First-principles data

Compound & Symmetry & Method & Remark & Highest Γ-point phonon frequency [1/cm] \\
\hline
Bi$_4$PO$_4$Br & C2/m & SevenNet-0 (machine-learned potential) & without LO-TO splitting & 433 \\
Ag-Tl compound AgTl & P4/mmm & PET-OMat-S (machine-learned potential) & doubtful: it relaxed to a cell whose proportions differ from the given one's by over 8%; without LO-TO splitting & 90 \\